Simulation summary

H-passivated Si(110) (initially one H per top-layer Si) with HF added at a coverage of 0.8 nm⁻², recoil ejection of H from the surface, kick along the outward normal to the H atom, which has 1 H-Si bond to the surface and lies 1.14 Å below the highest atom, 1.25 nm² cell at 0 K
functional: r2SCAN
interatomic distance in the H–Si bond to the surface before momentum transfer: 1.49 angstrom
pre-kick Bader charge of the kicked H: -0.62 e